Calculated properties

With scalar-relativistic r²SCAN, we obtain for an isolated neutral Be–I atom pair (in the lowest electronic state located) an excitation energy from the lowest to the next electron configuration found at 0.15 Å of 0.95 eV, an excitation energy from the lowest to the next electron configuration found at 0.2 Å of 0.02 eV, an excitation energy from the lowest to the next electron configuration found at 0.25 Å of 0.61 eV, an excitation energy from the lowest to the next electron configuration found at 0.35 Å of 0.51 eV, an excitation energy from the lowest to the next electron configuration found at 0.6 Å of 0.89 eV and an excitation energy from the lowest to the next electron configuration found at 0.7 Å of 0.64 eV. Calculations on an isolated neutral Y–Sb atom pair (in the lowest electronic state located) with scalar-relativistic r²SCAN yield an excitation energy from the lowest to the next electron configuration found at 1.4 Å of 0.67 eV, an excitation energy from the lowest to the next electron configuration found at 1.5 Å of 0.56 eV, an excitation energy from the lowest to the next electron configuration found at 1.6 Å of 0.30 eV, an excitation energy from the lowest to the next electron configuration found at 1.8 Å of 0.04 eV, an excitation energy from the lowest to the next electron configuration found at 2 Å of 0.20 eV and an excitation energy from the lowest to the next electron configuration found at 2.2 Å of 0.49 eV. Calculations on an isolated neutral P–Se atom pair (in the lowest electronic state located) with scalar-relativistic r²SCAN yield an excitation energy from the lowest to the next electron configuration found at 0.25 Å of 0.40 eV, an excitation energy from the lowest to the next electron configuration found at 0.3 Å of 0.05 eV, an excitation energy from the lowest to the next electron configuration found at 0.35 Å of 0.51 eV, an excitation energy from the lowest to the next electron configuration found at 0.4 Å of 0.63 eV, an excitation energy from the lowest to the next electron configuration found at 0.45 Å of 0.60 eV and an excitation energy from the lowest to the next electron configuration found at 0.5 Å of 0.58 eV. Calculations on an isolated neutral Si–Sn atom pair (in the lowest electronic state located) with scalar-relativistic r²SCAN yield an excitation energy from the lowest to the next electron configuration found at 0.4 Å of 0.84 eV, an excitation energy from the lowest to the next electron configuration found at 0.5 Å of 0.08 eV, an excitation energy from the lowest to the next electron configuration found at 0.6 Å of 0.76 eV, an excitation energy from the lowest to the next electron configuration found at 1.8 Å of 0.43 eV, an excitation energy from the lowest to the next electron configuration found at 2 Å of 0.31 eV and an excitation energy from the lowest to the next electron configuration found at 2.2 Å of 0.34 eV. With scalar-relativistic r²SCAN, we obtain for an isolated neutral Cr–Y atom pair (in the lowest electronic state located) an excitation energy from the lowest to the next electron configuration found at 1.4 Å of 0.56 eV, an excitation energy from the lowest to the next electron configuration found at 1.5 Å of 0.04 eV, an excitation energy from the lowest to the next electron configuration found at 1.6 Å of 0.47 eV, an excitation energy from the lowest to the next electron configuration found at 2 Å of 0.66 eV and an excitation energy from the lowest to the next electron configuration found at 2.2 Å of 0.47 eV. With scalar-relativistic r²SCAN, we obtain for an isolated pair of neutral Be and Cr atoms (lowest electronic state found) an excitation energy from the lowest to the next electron configuration found at 1.2 Å of 0.37 eV, an excitation energy from the lowest to the next electron configuration found at 1.4 Å of 0.32 eV, an excitation energy from the lowest to the next electron configuration found at 1.5 Å of 0.61 eV, an excitation energy from the lowest to the next electron configuration found at 1.6 Å of 0.23 eV, an excitation energy from the lowest to the next electron configuration found at 1.8 Å of 0.47 eV and an excitation energy from the lowest to the next electron configuration found at 2 Å of 0.90 eV. Calculations on an isolated neutral Sc–Ba atom pair (in the lowest electronic state located) with scalar-relativistic r²SCAN yield an excitation energy from the lowest to the next electron configuration found at 0.25 Å of 0.49 eV, an excitation energy from the lowest to the next electron configuration found at 0.3 Å of 0.91 eV, an excitation energy from the lowest to the next electron configuration found at 0.4 Å of 0.96 eV, an excitation energy from the lowest to the next electron configuration found at 0.45 Å of 0.29 eV, an excitation energy from the lowest to the next electron configuration found at 1 Å of 0.47 eV and an excitation energy from the lowest to the next electron configuration found at 1.1 Å of 0.52 eV. Calculations on an isolated neutral Rb–I atom pair (in the lowest electronic state located) with scalar-relativistic r²SCAN yield an excitation energy from the lowest to the next electron configuration found at 1.6 Å of 0.58 eV and an excitation energy from the lowest to the next electron configuration found at 1.8 Å of 0.83 eV. With scalar-relativistic r²SCAN, we obtain for an isolated neutral Ar–Br atom pair (in the lowest electronic state located) an excitation energy from the lowest to the next electron configuration found at 0.2 Å of 0.81 eV, an excitation energy from the lowest to the next electron configuration found at 0.25 Å of 0.46 eV, an excitation energy from the lowest to the next electron configuration found at 0.4 Å of 0.26 eV, an excitation energy from the lowest to the next electron configuration found at 0.45 Å of 0.04 eV, an excitation energy from the lowest to the next electron configuration found at 0.5 Å of 0.34 eV and an excitation energy from the lowest to the next electron configuration found at 0.7 Å of 0.92 eV. Calculations on an isolated neutral Zr–Cs atom pair (in the lowest electronic state located) with scalar-relativistic r²SCAN yield an excitation energy from the lowest to the next electron configuration found at 2 Å of 0.19 eV, an excitation energy from the lowest to the next electron configuration found at 2.2 Å of 0.14 eV, an excitation energy from the lowest to the next electron configuration found at 2.4 Å of 0.11 eV, an excitation energy from the lowest to the next electron configuration found at 2.6 Å of 0.04 eV, an excitation energy from the lowest to the next electron configuration found at 2.8 Å of 0.04 eV and an excitation energy from the lowest to the next electron configuration found at 3 Å of 0.04 eV. Calculations on an isolated neutral Se–Ru atom pair (in the lowest electronic state located) with scalar-relativistic r²SCAN yield an excitation energy from the lowest to the next electron configuration found at 1.6 Å of 0.20 eV, an excitation energy from the lowest to the next electron configuration found at 1.8 Å of 0.31 eV and an excitation energy from the lowest to the next electron configuration found at 2 Å of 0.64 eV. Calculations on an isolated neutral Ta–Pt atom pair (in the lowest electronic state located) with scalar-relativistic r²SCAN yield an excitation energy from the lowest to the next electron configuration found at 0.45 Å of 0.80 eV, an excitation energy from the lowest to the next electron configuration found at 0.5 Å of 0.95 eV, an excitation energy from the lowest to the next electron configuration found at 0.6 Å of 0.38 eV, an excitation energy from the lowest to the next electron configuration found at 0.7 Å of 0.08 eV, an excitation energy from the lowest to the next electron configuration found at 0.8 Å of 0.31 eV and an excitation energy from the lowest to the next electron configuration found at 0.9 Å of 0.39 eV. With scalar-relativistic r²SCAN, we obtain for an isolated neutral Sr–Lu atom pair (in the lowest electronic state located) an excitation energy from the lowest to the next electron configuration found at 0.8 Å of 0.47 eV, an excitation energy from the lowest to the next electron configuration found at 0.9 Å of 0.38 eV, an excitation energy from the lowest to the next electron configuration found at 1 Å of 0.85 eV, an excitation energy from the lowest to the next electron configuration found at 1.1 Å of 0.61 eV, an excitation energy from the lowest to the next electron configuration found at 1.2 Å of 0.30 eV and an excitation energy from the lowest to the next electron configuration found at 1.3 Å of 0.27 eV. Calculations on an isolated pair of neutral K and Ta atoms (lowest electronic state found) with scalar-relativistic r²SCAN yield an excitation energy from the lowest to the next electron configuration found at 1.5 Å of 0.94 eV, an excitation energy from the lowest to the next electron configuration found at 1.6 Å of 0.99 eV, an excitation energy from the lowest to the next electron configuration found at 1.8 Å of 0.57 eV, an excitation energy from the lowest to the next electron configuration found at 2 Å of 0.19 eV, an excitation energy from the lowest to the next electron configuration found at 2.2 Å of 0.06 eV and an excitation energy from the lowest to the next electron configuration found at 2.4 Å of 0.20 eV. With scalar-relativistic r²SCAN, we obtain for an isolated neutral Ru–Cd atom pair (in the lowest electronic state located) an excitation energy from the lowest to the next electron configuration found at 1 Å of 0.59 eV, an excitation energy from the lowest to the next electron configuration found at 1.1 Å of 0.33 eV, an excitation energy from the lowest to the next electron configuration found at 1.2 Å of 0.04 eV, an excitation energy from the lowest to the next electron configuration found at 1.3 Å of 0.37 eV, an excitation energy from the lowest to the next electron configuration found at 1.4 Å of 0.61 eV and an excitation energy from the lowest to the next electron configuration found at 1.5 Å of 0.59 eV. With scalar-relativistic r²SCAN, we obtain for an isolated neutral Y–Mo atom pair (in the lowest electronic state located) an excitation energy from the lowest to the next electron configuration found at 2 Å of 0.79 eV and an excitation energy from the lowest to the next electron configuration found at 2.2 Å of 0.61 eV. Calculations on an isolated neutral Cd–Re atom pair (in the lowest electronic state located) with scalar-relativistic r²SCAN yield an excitation energy from the lowest to the next electron configuration found at 0.4 Å of 0.52 eV, an excitation energy from the lowest to the next electron configuration found at 0.45 Å of 0.35 eV, an excitation energy from the lowest to the next electron configuration found at 0.5 Å of 0.57 eV, an excitation energy from the lowest to the next electron configuration found at 0.6 Å of 0.32 eV, an excitation energy from the lowest to the next electron configuration found at 0.7 Å of 0.03 eV and an excitation energy from the lowest to the next electron configuration found at 0.8 Å of 0.23 eV. With scalar-relativistic r²SCAN, we obtain for an isolated pair of neutral Ga atoms (lowest electronic state found) an excitation energy from the lowest to the next electron configuration found at 1.1 Å of 0.39 eV, an excitation energy from the lowest to the next electron configuration found at 1.2 Å of 0.77 eV, an excitation energy from the lowest to the next electron configuration found at 2 Å of 0.97 eV and an excitation energy from the lowest to the next electron configuration found at 2.2 Å of 0.51 eV. Calculations on an isolated neutral Mg–Lu atom pair (in the lowest electronic state located) with scalar-relativistic r²SCAN yield an excitation energy from the lowest to the next electron configuration found at 1.3 Å of 0.14 eV, an excitation energy from the lowest to the next electron configuration found at 1.4 Å of 0.16 eV, an excitation energy from the lowest to the next electron configuration found at 1.5 Å of 0.36 eV, an excitation energy from the lowest to the next electron configuration found at 1.6 Å of 0.40 eV, an excitation energy from the lowest to the next electron configuration found at 1.8 Å of 0.59 eV and an excitation energy from the lowest to the next electron configuration found at 2 Å of 0.90 eV. Calculations on an isolated neutral Be–Re atom pair (in the lowest electronic state located) with scalar-relativistic r²SCAN yield an excitation energy from the lowest to the next electron configuration found at 1.1 Å of 0.77 eV, an excitation energy from the lowest to the next electron configuration found at 1.6 Å of 0.93 eV, an excitation energy from the lowest to the next electron configuration found at 1.8 Å of 0.40 eV and an excitation energy from the lowest to the next electron configuration found at 2 Å of 0.16 eV. With scalar-relativistic r²SCAN, we obtain for an isolated neutral Mg–Hg atom pair (in the lowest electronic state located) an excitation energy from the lowest to the next electron configuration found at 2.2 Å of 0.91 eV. Calculations on an isolated neutral Ti–Mo atom pair (in the lowest electronic state located) with scalar-relativistic r²SCAN yield an excitation energy from the lowest to the next electron configuration found at 1.5 Å of 0.06 eV, an excitation energy from the lowest to the next electron configuration found at 1.6 Å of 0.44 eV and an excitation energy from the lowest to the next electron configuration found at 2 Å of 0.39 eV. With scalar-relativistic r²SCAN, we obtain for an isolated pair of neutral C and Hf atoms (lowest electronic state found) an excitation energy from the lowest to the next electron configuration found at 0.2 Å of 0.10 eV, an excitation energy from the lowest to the next electron configuration found at 0.25 Å of 0.59 eV, an excitation energy from the lowest to the next electron configuration found at 0.3 Å of 0.93 eV, an excitation energy from the lowest to the next electron configuration found at 0.35 Å of 0.87 eV, an excitation energy from the lowest to the next electron configuration found at 0.4 Å of 0.77 eV and an excitation energy from the lowest to the next electron configuration found at 0.45 Å of 0.71 eV. Calculations on an isolated neutral Y–Nb atom pair (in the lowest electronic state located) with scalar-relativistic r²SCAN (remark: the basis may hold a barely bound electron too tightly) yield an excitation energy from the lowest to the next electron configuration found at 0.35 Å of 0.68 eV. With scalar-relativistic r²SCAN, we obtain for an isolated neutral Sn–W atom pair (in the lowest electronic state located) an excitation energy from the lowest to the next electron configuration found at 0.4 Å of 0.25 eV, an excitation energy from the lowest to the next electron configuration found at 0.45 Å of 0.70 eV, an excitation energy from the lowest to the next electron configuration found at 0.6 Å of 0.78 eV, an excitation energy from the lowest to the next electron configuration found at 0.7 Å of 0.98 eV, an excitation energy from the lowest to the next electron configuration found at 0.8 Å of 0.95 eV and an excitation energy from the lowest to the next electron configuration found at 0.9 Å of 0.80 eV. Calculations on an isolated neutral Se–Pt atom pair (in the lowest electronic state located) with scalar-relativistic r²SCAN yield an excitation energy from the lowest to the next electron configuration found at 0.35 Å of 0.05 eV, an excitation energy from the lowest to the next electron configuration found at 1 Å of 0.64 eV, an excitation energy from the lowest to the next electron configuration found at 1.1 Å of 0.95 eV, an excitation energy from the lowest to the next electron configuration found at 1.2 Å of 0.95 eV, an excitation energy from the lowest to the next electron configuration found at 1.3 Å of 0.95 eV and an excitation energy from the lowest to the next electron configuration found at 1.4 Å of 0.95 eV. Calculations on an isolated neutral Al–Sb atom pair (in the lowest electronic state located) with scalar-relativistic r²SCAN yield an excitation energy from the lowest to the next electron configuration found at 2.4 Å of 0.50 eV. Calculations on an isolated neutral Fe–As atom pair (in the lowest electronic state located) with scalar-relativistic r²SCAN yield an excitation energy from the lowest to the next electron configuration found at 0.25 Å of 0.47 eV, an excitation energy from the lowest to the next electron configuration found at 0.3 Å of 0.99 eV, an excitation energy from the lowest to the next electron configuration found at 0.35 Å of 0.47 eV, an excitation energy from the lowest to the next electron configuration found at 0.45 Å of 0.70 eV, an excitation energy from the lowest to the next electron configuration found at 0.5 Å of 0.19 eV and an excitation energy from the lowest to the next electron configuration found at 0.8 Å of 0.86 eV. Calculations on an isolated neutral Mo–Te atom pair (in the lowest electronic state located) with scalar-relativistic r²SCAN yield an excitation energy from the lowest to the next electron configuration found at 1.3 Å of 0.43 eV, an excitation energy from the lowest to the next electron configuration found at 1.4 Å of 0.29 eV, an excitation energy from the lowest to the next electron configuration found at 1.5 Å of 0.04 eV, an excitation energy from the lowest to the next electron configuration found at 1.6 Å of 0.31 eV, an excitation energy from the lowest to the next electron configuration found at 1.8 Å of 0.10 eV and an excitation energy from the lowest to the next electron configuration found at 2 Å of 0.50 eV. With scalar-relativistic r²SCAN, we obtain for an isolated pair of neutral Li and B atoms (lowest electronic state found) an excitation energy from the lowest to the next electron configuration found at 1.5 Å of 0.56 eV, an excitation energy from the lowest to the next electron configuration found at 1.6 Å of 0.23 eV and an excitation energy from the lowest to the next electron configuration found at 1.8 Å of 0.20 eV. With scalar-relativistic r²SCAN, we obtain for an isolated neutral K–Pd atom pair (in the lowest electronic state located) an excitation energy from the lowest to the next electron configuration found at 0.25 Å of 0.15 eV, an excitation energy from the lowest to the next electron configuration found at 0.3 Å of 0.57 eV, an excitation energy from the lowest to the next electron configuration found at 0.4 Å of 0.16 eV, an excitation energy from the lowest to the next electron configuration found at 0.5 Å of 0.14 eV and an excitation energy from the lowest to the next electron configuration found at 0.6 Å of 0.59 eV. With scalar-relativistic r²SCAN, we obtain for an isolated neutral Fe–Ru atom pair (in the lowest electronic state located) an excitation energy from the lowest to the next electron configuration found at 1.3 Å of 0.21 eV, an excitation energy from the lowest to the next electron configuration found at 1.4 Å of 0.23 eV, an excitation energy from the lowest to the next electron configuration found at 1.5 Å of 0.01 eV, an excitation energy from the lowest to the next electron configuration found at 1.6 Å of 0.32 eV, an excitation energy from the lowest to the next electron configuration found at 1.8 Å of 0.34 eV and an excitation energy from the lowest to the next electron configuration found at 2 Å of 0.43 eV.